Task: estimate the rev-vdW-DF2 result for the band of the symmetric Si-C stretch of CH3 bonded to Si (one mode per cell) at the reacting site after the step SiMe3Cl → SiMe3* + Cl* on Si(100)-p(2×2) (clean, buckled dimers) (cell area 1.2 nm²) (remark: the product may have lower forms).
Answer: harmonic vibrational frequency 600 cm^-1

Task: estimate the rev-vdW-DF2 result for one Ni-for-Si substitution 6.1 Å deep in CoSi$_2$(111) with Si termination (remark: this method missed its lab check on pure metals; the thin clean slab is slightly more stable with its upper planes slid).
Answer: substitution energy E$_{sub}$ (Ni from FM bulk Ni, Si to bulk Si) 0.66 eV

Task: estimate the r2SCAN+rVV10 result for bis(cyclopentadienyl)dimethylhafnium adsorbed on model native oxide of W: a-WO$_3$, 4.1 OH nm⁻² (1.46 nm² supercell) (remark: not checked against measurements; one patch of a glass that a learned potential made).
Answer: E$_{ads}$ of the molecule (negative = bound) -0.95 eV

Task: estimate the r2SCAN+rVV10 result for the reaction N-H* + Hf(NMe2)4 → N-Hf(NMe2)3* + HNMe2 (Hf(NMe2)4 = tetrakis(dimethylamido)hafnium) on Si$_3$N$_4$ (amorphous, 4.3 F and 4.3 NH per nm² of surface) (1.16 nm² supercell) (remark: crowded by its periodic images; one patch of a glass that a learned potential made; the slab has a lower form).
Answer: Bader net atomic charge of the reacting H at the saddle point 0.47 e and Bader net atomic charge of the reacting Hf at the saddle point 2.44 e

Task: estimate the r2SCAN-D4//ωB97X-D3(BJ) result for the reactant complex of the gas-phase oxidative addition Co(CO)3 + SiH2Cl2 → CoH(SiHCl2)(CO)3 (doublet) (remark: not checked against measurements).
Answer: relative enthalpy at 298 K (vs. separated reactants) -44.6 kJ/mol

Task: estimate the rev-vdW-DF2 result for the reaction Ti(CH3)2(Cp)* → Ti(CH3)(Cp)* + CH3* on Si-terminated C49-TiSi2(021) (axes a < c < b).
Answer: Ti–C distance in the transition state, breaking bond 2.75 Å, magnitude of the imaginary vibrational wavenumber at the saddle point, slab kept rigid 45 cm^-1, net charge on the adsorbate at the saddle point (Bader partitioning) -0.08 e and ZPE correction to E$_a$,fwd 0.04 eV

Q: What does r2SCAN+rVV10 on rescaled rev-vdW-DF2 geometries give for Al in place of one Ir atom 0.8 Å below the Si-terminated IrSi(011) surface (axes b < a < c) (remark: the same calculation in rev-vdW-DF2 missed its lab check on pure metals; reference state: a whole plane shifted sideways, so it may depend on the slab's size)?
A: The solute segregation energy (zero at the corresponding site 3.5 Å deep, negative where this site is more stable) is -0.23 eV.

Q: What does DFT-PBEsol give for cluster of 6 Au atoms on Rh(111) (most favorable adsorption geometry found, cluster unreacted with the surface) (remark: the same calculation in r2SCAN+rVV10 missed its lab check; a larger cell may hold a lower, longer shape)?
A: The −E$_{form}$ per atom of the adsorbed cluster, relative to isolated adatoms (positive = stable) is 0.33 eV, the energy cost of splitting off one atom as an isolated adatom is 0.55 eV, the formation energy per atom relative to the bulk metal is 0.03 eV, the E$_b$/n relative to isolated gas-phase atoms (positive = bound) is 3.70 eV, the fragmentation energy into adsorbed clusters of 4 and 2 atoms is 0.84 eV and the fragmentation energy into adsorbed clusters of 3 and 3 atoms is 0.84 eV.

Q: What does r2SCAN+rVV10 give for tetrakis(dimethylamido)hafnium adsorbed on a full inhibitor layer of HCOOH (bound by HCOOH → CHO2* + ½ H2; 7.6 per nm²) on clean (0001) surface of ruthenium (1.57 nm² supercell) (remark: not checked against measurements)?
A: The E$_{ads}$ of the molecule (negative = bound) is -0.99 eV.

Task: estimate the PBE0-D3(BJ)//ωB97X-D3(BJ) result for the TeCl⁻ + NCO channel of dissociative attachment to TeCl(NCO) in the gas phase (remark: not checked against measurements).
Answer: thermodynamic energy threshold E$_{thr}$ at 0 K 0.23 eV

Q: What does HSE06 on r2SCAN geometries give for a Zn atom (bonded to 4 O at 1.95 to 2.06 Å) (the higher in coupling of 2 such) in amorphous 2:1:3 indium-gallium-zinc oxide (undefected host, quenched structure no. 1) (remark: such values missed their lab check; a learned potential made the glass)?
A: The ⁶⁷Zn quadrupolar coupling constant C_Q is 26.9 MHz.

Task: estimate the DFT (r2SCAN) result for a Ga dangling bond back-bonded to three N atoms near the HfO$_2$/GaN(0001) interface (0.7 Å into the GaN from interface 1, the Ga face, (0001), of GaN against HfO2, total charge 0, reaction: Ga• + H2 → Ga-H + H) (remark: one path at one site in one model; the released atom ends up bonded, not free; a doubtful saddle; no saddle lies above both ends; not checked against measurements).
Answer: energy of the transition state with respect to the neutral dangling bond plus free H$_2$ 1.04 eV